Simulation summary

We ran ωB97X-D3(BJ) on gaseous TiCl2(OMe)2⁺ (doublet, cation of: dichlorodimethoxotitanium) and found that its O–Ti–O interatomic angle is 105 degrees.